{"formula": "ZrN", "sg": "Fm-3m", "case": "dissolved Os, rich limits set by the pure elements or spontaneous vacancies, ignoring other compounds", "xc": "RPBE on r2SCAN geometries", "remark": "the same calculation in r2SCAN missed its lab check; this route is in doubt", "Zr-rich equilibrium activation enthalpy of diffusion via V_Zr, with its most stable site as the zero of energy [eV]": 4.96, "activation energy for Zr-vacancy-mediated diffusion at equilibrium under N-rich conditions, referenced to the most stable site [eV]": 2.19}
{"formula": "cubic ZrC", "sg": "Fm-3m", "case": "Sn in solid solution, chemical potentials bounded by the elemental phases or spontaneous vacancy formation, competing compounds not considered", "xc": "RPBE on r2SCAN geometries", "remark": "the same calculation in r2SCAN missed its lab check; this route is in doubt", "Zr-rich equilibrium activation enthalpy of diffusion via V_Zr, with its most stable site as the zero of energy [eV]": 9.57, "activation energy for Zr-vacancy-mediated diffusion at equilibrium under C-rich conditions, referenced to the most stable site [eV]": 8.69}